EuRhIn2 [Cmcm] was studied in r²SCAN, where its saturation magnetisation μ_0M_s equals 0.88 T and its degree of spin polarisation at the Fermi energy equals 39 %.